r²SCAN gives an O atom (of a hydroxyl; neighbours Zn at 1.92 Å (which has 3 O), Zn at 2.15 Å (5 O), In at 2.18 Å (7 O); H at 0.989 Å; 0.99 Å from the defect) at interstitial H (charge -1; as a hydroxyl; nearest metals Zn at 2.5 Å, Zn at 2.6 Å, In at 2.6 Å, In at 2.8 Å and Ga at 2.9 Å) in InGaZnO4 with an amorphous structure (remark: not checked against measurements; a learned potential made the glass; metals trap two of the electrons, and in HSE06 such forms are almost never as stable as charge +1; includes a lasting rearrangement of the glass; without the cell's charged background, about 0.2 eV higher per unit of positive charge; with the core hole its sign may differ) an initial-state O 1s core-level binding energy shift relative to the O average in the defect-free film of 0.07 eV and an initial-state ΔBE(O 1s) vs. the same atom without the defect of 0.07 eV.